Simulation summary

| formula | system | functional | remark | oxygen 1s ionisation energy referred to the adsorbate-free surface's vacuum level after calibration against a single measured line [eV] | O 1s binding energy shift relative to the substrate peak [eV] | initial-state contribution to the substrate-referenced oxygen 1s binding-energy shift [eV] | ΔBE_final(O 1s) vs. substrate peak [eV] |
|---|---|---|---|---|---|---|---|
| trimethylsilylated α-cristobalite SiO2(101) (2.4 OSiMe3/nm², 2.4 OH/nm²) | O atom (in C2HF3O2; bonded to C, and to Si of the surface) of reacted CF3COOH (turned into C3H4F3O2 (with CH3 from the slab, on Si)), coverage 0.61 × 10¹⁴ cm⁻² | r²SCAN ΔSCF on r²SCAN+rVV10 geometries | its lab check passed, but had no case like this; one of several forms of this termination; other products may be lower | 537.13 | -0.14 | -0.09 | -0.05 |